Calculated properties

the CdZnS2 (110) surface (Pmc21, No. 26) (terminated by CdZnS2 over CdZnS2) was studied in r²SCAN, where its outer atoms move out from slab middle (Zn) equals -0.58 Å and its outer atoms move out from slab middle (Cd) equals -0.46 Å.

the LaYMn4Ge4 (101) surface (P4/mmm, No. 123) (terminated by 2 Ge over 2 Mn) was studied in r²SCAN, where its outer atoms move out from slab middle (Ge) equals -0.08 Å.

the O1-LiTiS2 (0001) surface (terminated by a half layer of Li over S) was studied in r²SCAN, where its outer atoms move out from slab middle (Li) equals -0.43 Å.

The (0001) surface of BaCaAs2 (P-6m2) (ending in half a plane of Ba over As) was studied in r2SCAN+rVV10 (remark: The ionisation energy lies outside the usual range, so it may be wrong), where its outer atoms move out from slab middle (Ba) equals -0.39 Å.

The (111) surface of NiMnIn2O6 (P21/c) (ending in 3 O over O) was studied in r2SCAN+U, where its outer atoms move out from slab middle (O) equals -0.09 Å.

The (021) surface of RbMnCl3·2H2O (P-1) (ending in ClH over RbMnClH2O2) was studied in r2SCAN+U, where its outer atoms move out from slab middle (Cl) equals 0.00 Å.

Within r²SCAN, the RuSeS (110) surface (P213, No. 198) (terminated by S over Ru2SeS) is found to have an outer atoms move out from slab middle (S) of -0.19 Å.

Within r2SCAN+rVV10, the Y2MnSe4 (111) surface (Fd-3m, No. 227) (terminated by a half layer of Y over Mn) is found to have an outer atoms move out from slab middle (Y) of -0.41 Å.

the NbH (110) surface (Cccm, No. 66) (terminated by a half layer of NbH2 over Nb) was studied in r²SCAN, where its outer atoms move out from slab middle (Nb) equals -0.32 Å and its outer atoms move out from slab middle (H) equals 0.16 Å.

the CH5B9Br5Cs (001) surface (P4/nmm, No. 129) (terminated by a half layer of Cs over Br) was studied in r2SCAN+rVV10, where its outer atoms move out from slab middle (Cs) equals -0.50 Å.

The (001) surface of LiSrBi (Pnma) (ending in Sr over Bi) was studied in r2SCAN+rVV10, where its outer atoms move out from slab middle (Sr) equals -0.21 Å.

Within r²SCAN, the ZrMnSi2 (103) surface (Immm, No. 71) (terminated by a half layer of ZrSi2 over a half layer of Mn, a half layer of ZrSi2 and 2 Si) is found to have an outer atoms move out from slab middle (Zr) of -0.07 Å and an outer atoms move out from slab middle (Si) of 0.03 Å.

Within r²SCAN, the In2IrO6 (100) surface (P42/mnm, No. 136) (terminated by O over 2 O) is found to have an outer atoms move out from slab middle (O) of 0.16 Å.

Within r²SCAN, the CaMgP2O7 (100) surface (P-1, No. 2) (terminated by O over O) is found to have an outer atoms move out from slab middle (O) of -0.38 Å.

the La5Ti2O12 (001) surface (C2/m, No. 12) (terminated by a half layer of La over 2 O) was studied in r²SCAN, where its outer atoms move out from slab middle (La) equals -0.43 Å.

The (010) surface of Ba3Mg2As4 (C2/m) (ending in Ba3Mg2As4 over Ba3Mg2As4) was studied in r2SCAN+rVV10, where its outer atoms move out from slab middle (Mg) equals -0.10 Å.